Calculated properties

compound & space group & functional & remark & bulk elastic modulus [GPa] & experiment \\
\hline
In₃BN₄ & P4̄3m & SOGGA & - & 176 & - \\
CsK2Br3 & P-3m1 & PET-MAD-S 1.6+D3(BJ) (machine-learned potential) & - & 15 & - \\
AsP₃Te₆ & Pm & rVV10 & - & 30 & - \\
MgAgCaSi₂ & I4̄m2 & PBEsol & - & 71 & - \\
AgGaS2 & Cc & PBEsol & doubtful: it relaxed to a cell whose proportions differ from the given one's by over 8% & 72 & AgGaS2 (I-42d): bulk modulus = 66.8 GPa \\
Sn₂ZnLa & P4/nmm & PBEsol & - & 62 & - \\
InBiTe₂ & R3̄m & r2SCAN & - & 33 & - \\
ZnNi₂TiLa & I4̄m2 & SevenNet-l3i5 (machine-learned potential) & - & 110 & - \\